Simulation summary

Calculations on InAsO4 (I-4) with r2SCAN yield an electron density-of-states effective mass of 0.51 m₀, an effective electron mass mn* in the direction of lowest mass of 0.50 m₀, an effective electron mass mn* in the direction of largest mass of 0.53 m₀, an energy separation to the next conduction band at the CBM of 5.00 eV, a hole DOS mass of 22.18 m₀ and a lowest hole effective mass in any crystal direction of 7.74 m₀.
Calculations on Nb2S4IBr3 (Cm) with r²SCAN+rVV10 yield an electron density-of-states effective mass of 2.50 m₀, an effective electron mass mn* in the direction of lowest mass of 0.95 m₀, an effective electron mass mn* in the direction of largest mass of 4.69 m₀, an energy separation to the next conduction band at the CBM of 0.40 eV, a hole DOS mass of 3.60 m₀ and a lowest hole effective mass in any crystal direction of 0.30 m₀.
With r²SCAN+rVV10, we obtain for BiBr3 (C2/m) an electron density-of-states effective mass of 0.91 m₀, an effective electron mass mn* in the direction of lowest mass of 0.51 m₀, an effective electron mass mn* in the direction of largest mass of 3.52 m₀, an energy separation to the next conduction band at the CBM of 0.70 eV, a hole DOS mass of 3.09 m₀ and a lowest hole effective mass in any crystal direction of 1.30 m₀.
Calculations on Lu2O2IBr (Pmm2) with r2SCAN yield an electron density-of-states effective mass of 0.50 m₀, an effective electron mass mn* in the direction of lowest mass of 0.39 m₀, an effective electron mass mn* in the direction of largest mass of 0.61 m₀, an energy separation to the next conduction band at the CBM of 0.50 eV, a hole DOS mass of 3.12 m₀ and a lowest hole effective mass in any crystal direction of 0.53 m₀.
With r²SCAN+rVV10, we obtain for K2Pd3Te4 (Fmmm) an electron density-of-states effective mass of 0.70 m₀, an effective electron mass mn* in the direction of lowest mass of 0.31 m₀, an effective electron mass mn* in the direction of largest mass of 0.80 m₀, an energy separation to the next conduction band at the CBM of 1.25 eV, a hole DOS mass of 0.97 m₀ and a lowest hole effective mass in any crystal direction of 0.46 m₀.
With r2SCAN, we obtain for Sr3PbS4 (Pm-3m) an electron density-of-states effective mass of 0.80 m₀, an effective electron mass mn* in the direction of lowest mass of 0.24 m₀, an effective electron mass mn* in the direction of largest mass of 0.24 m₀, an energy separation to the next conduction band at the CBM of 0.00 eV, a hole DOS mass of 0.19 m₀ and a lowest hole effective mass in any crystal direction of 0.21 m₀.
With r2SCAN, we obtain for SrMn2N2 (P-3m1) an electron density-of-states effective mass of 3.33 m₀, an effective electron mass mn* in the direction of lowest mass of 0.82 m₀, an effective electron mass mn* in the direction of largest mass of 1.29 m₀, an energy separation to the next conduction band at the CBM of 1.56 eV, a hole DOS mass of 1.51 m₀ and a lowest hole effective mass in any crystal direction of 0.55 m₀.
With r²SCAN+rVV10, we obtain for defect chalcopyrite HgGa2Se4 (I-4) an electron density-of-states effective mass of 0.15 m₀, an effective electron mass mn* in the direction of lowest mass of 0.13 m₀, an effective electron mass mn* in the direction of largest mass of 0.22 m₀, an energy separation to the next conduction band at the CBM of 1.63 eV, a hole DOS mass of 1.34 m₀ and a lowest hole effective mass in any crystal direction of 0.69 m₀.
Calculations on LuAsOI (P-3m1) with r2SCAN yield an electron density-of-states effective mass of 0.20 m₀, an effective electron mass mn* in the direction of lowest mass of 0.11 m₀, an effective electron mass mn* in the direction of largest mass of 0.89 m₀, an energy separation to the next conduction band at the CBM of 1.04 eV, a hole DOS mass of 2.59 m₀ and a lowest hole effective mass in any crystal direction of 1.00 m₀.
Calculations on RuAsP (P2/m) with r2SCAN yield an electron density-of-states effective mass of 1.41 m₀, an effective electron mass mn* in the direction of lowest mass of 0.44 m₀, an effective electron mass mn* in the direction of largest mass of 1.98 m₀, an energy separation to the next conduction band at the CBM of 0.64 eV, a hole DOS mass of 0.45 m₀ and a lowest hole effective mass in any crystal direction of 0.18 m₀.
Calculations on Cu3VTe3Se (R3m) with r2SCAN yield an electron density-of-states effective mass of 4.599 m₀, an effective electron mass mn* in the direction of lowest mass of 2.20 m₀, an effective electron mass mn* in the direction of largest mass of 2.25 m₀, an energy separation to the next conduction band at the CBM of 0.26 eV, a hole DOS mass of 0.461 m₀ and a lowest hole effective mass in any crystal direction of 0.411 m₀.
With r2SCAN, we obtain for CaLa2S4 (I-42d) an electron density-of-states effective mass of 0.78 m₀, an effective electron mass mn* in the direction of lowest mass of 0.73 m₀, an effective electron mass mn* in the direction of largest mass of 0.89 m₀, an energy separation to the next conduction band at the CBM of 0.08 eV, a hole DOS mass of 1.98 m₀ and a lowest hole effective mass in any crystal direction of 0.97 m₀.
With r²SCAN+rVV10, we obtain for Mn2PbAs2 (P-3m1) an electron density-of-states effective mass of 1.40 m₀, an effective electron mass mn* in the direction of lowest mass of 0.23 m₀, an effective electron mass mn* in the direction of largest mass of 0.95 m₀, an energy separation to the next conduction band at the CBM of 0.74 eV, a hole DOS mass of 2.25 m₀ and a lowest hole effective mass in any crystal direction of 0.49 m₀.
Calculations on spinel MgIn2S4 with r2SCAN yield an electron density-of-states effective mass of 0.84 m₀, an effective electron mass mn* in the direction of lowest mass of 0.40 m₀, an effective electron mass mn* in the direction of largest mass of 0.40 m₀, an energy separation to the next conduction band at the CBM of 0.00 eV, a hole DOS mass of 6.40 m₀ and a lowest hole effective mass in any crystal direction of 1.95 m₀.
With r2SCAN, we obtain for cristobalite-type BAsO4 (I-4) an electron density-of-states effective mass of 0.66 m₀, an effective electron mass mn* in the direction of lowest mass of 0.62 m₀, an effective electron mass mn* in the direction of largest mass of 0.71 m₀, an energy separation to the next conduction band at the CBM of 3.04 eV, a hole DOS mass of 8.85 m₀ and a lowest hole effective mass in any crystal direction of 2.53 m₀.
Calculations on CaCr2Se4 (P2/m) with r2SCAN yield an electron density-of-states effective mass of 1.01 m₀, an effective electron mass mn* in the direction of lowest mass of 0.42 m₀, an effective electron mass mn* in the direction of largest mass of 1.37 m₀, an energy separation to the next conduction band at the CBM of 0.68 eV, a hole DOS mass of 0.80 m₀ and a lowest hole effective mass in any crystal direction of 0.63 m₀.